crystal  space group  method  mass density [g/cc]  decomposition energy ΔEd (compound minus competing phases) [meV atom⁻¹]  E_coh per atom [eV/atom]
Zn₃TeSe₂O₄  P2₁, monoclinic  r²SCAN+rVV10  5.59  70  3.55